Simulation summary

* Heusler SnRu$_{2}$Mn, (110) surface, t$_{film}$ = 8.7 Å: DFT-PBEsol (remark: not the ground state) DOS near E$_{F}$ (about ±0.2 eV) 0.896 states/eV per atom, spin polarisation in the vicinity of the Fermi level 42.67 %, maximum atom-resolved spin moment 3.378 Bohr magnetons
* tetragonal Au$_{2}$MnMg (P4/mmm), (110) surface, t$_{film}$ = 4.5 Å: DFT-HSE06 (remark: doubtful) DOS near E$_{F}$ (about ±0.2 eV) 0.364 states/eV per atom, spin polarisation in the vicinity of the Fermi level -15.64 %